| formula | symmetry | case | theory | remark | result | observed |
|---|---|---|---|---|---|---|
| SnBi2FeO6 | R3 | - | DFT (PBE) | - | theoretical band gap 0.0 eV | - |
| Pd4DyLi | F-43m | -1.5% biaxial strain in the (001) plane | DFT (PBEsol) | - | theoretical band gap 0.0 eV | - |
| cubic perovskite BiAlO3 | Pm-3m | - | DFT-LDA | - | energy relative to the R3c structure 26.51 meV/atom | - |
| Pb2ZrTiO6 | P4mm | -3% uniaxial strain along [110] | DFT (PBE) | - | mean transverse strain 2.889 % | - |
| ecandrewsite (TiZnO3) | - | +1.2% biaxial strain in the (11-20) plane | MACE-MPA-0 (machine-learned potential) | - | energy relative to the unstrained cell 2.483 meV/atom; mean in-plane stress, positive in tension 3.019 GPa | - |
| rhombohedral Bi | - | +3% uniaxial strain along [1-100] | PW91 | doubtful: this method may have relaxed the cell to another structure than the given one | density of states within about 0.2 eV of the Fermi level 0.088 states/eV per atom; energy relative to the unstrained cell 2.483 meV/atom; uniaxial stress, positive in tension 0.033 GPa | - |
| K6OBr4 | R-3c | - | HSE06+D3(BJ) | - | theoretical band gap 2.9 eV | - |
| AlScN2 | P4/mmm | - | hybrid DFT (HSE06) | - | theoretical smallest direct gap 1.816 eV | - |
| Li2PNO2 | Cmc2_1 | +1% biaxial strain in the (010) plane | DFT (r2SCAN) | - | theoretical smallest direct gap 6.453 eV | - |
| NbTaC2 | Cm | - | PET-MAD-S 1.6 (machine-learned potential) | - | volume 11 Å³ per atom | - |
| Ti2PbSrS6 | P4/mmm | at 3 GPa | DFT-LDA | - | density of states within about 0.2 eV of the Fermi level 0.296 states/eV per atom | - |
| Mg2LiNaF6 | Amm2 | +1% biaxial strain in the (100) plane | DFT (PBEsol) | - | energy relative to the unstrained cell 0.434 meV/atom; mean in-plane stress, positive in tension 1.290 GPa | - |
| NbVMn2O6 | R3 | - | DFT (PBEsol) | not the ground state; doubtful | net magnetic moment 1.0 μB per atom | - |
| Ga5P2Bi3 | Imm2 | -4.5% biaxial strain in the (100) plane, other dimensions held | DFT (PBE) | - | mean distance to the nearest neighbour 2.464 Å; shortest distance from Bi to its first shell of neighbours 2.645 Å; longest distance from Bi to its first shell of neighbours 2.696 Å | - |
| ScAgF4 | P4/mmm | - | revTPSS | - | theoretical band gap 2.5 eV | - |
| Ta2ScYO8 | P2 | +2% uniaxial strain along [010], other dimensions held | DFT (PBE) | - | energy relative to the unstrained cell 2.918 meV/atom; uniaxial stress, positive in tension 3.750 GPa | - |
| BiRbO3 | Pm-3m | - | BLYP | doubtful | density of states within about 0.2 eV of the Fermi level 0.726 states/eV per atom | - |
| Mo2W2SSe7 | Pm | +4.5% biaxial strain in the (001) plane | HSE06@PBE | - | theoretical band gap 0.9 eV | - |
| hexagonal BN | - | - | LAK | doubtful: it includes the strain energy of another functional's geometry | formation energy -1.4 eV per atom | formation enthalpy -60.7 kcal/mol (hexagonal, 298 K, combustion calorimetry) |
| SnSSe | P2/m | +2% uniaxial strain along [001] | B3PW91 | - | theoretical smallest direct gap 2.004 eV | - |
| TiNbSr2O6 | P4/mmm | +1% uniaxial strain along [001] | DFT (PBEsol) | - | density of states within about 0.2 eV of the Fermi level 0.191 states/eV per atom; energy relative to the unstrained cell 1.209 meV/atom; uniaxial stress, positive in tension 3.082 GPa | - |
| GeSc2S2Te2 | - | two-dimensional crystal, +2% biaxial strain in its plane | DFT (PBEsol) | doubtful | work function 5.3 eV | - |
| BiSbSe2Te | R3m | - | PET-MAD-S 1.6+D3(BJ) (machine-learned potential) | - | shear modulus (Hill average) 19.64 GPa; Young's modulus (Hill average) 49.58 GPa; elastic constant C11 72.27 GPa; elastic constant C12 22.29 GPa; elastic constant C13 22.30 GPa; elastic constant C33 43.42 GPa | - |
| GeSi2 | P-3m1 | - | DFT (PBEsol) | - | volume 21 Å³ per atom | - |